Calculated properties

Crystal  Symmetry  Functional  Formation energy [eV/atom]
orthorhombic LaTeBr  Pnma  DFT (r2SCAN)  -2.1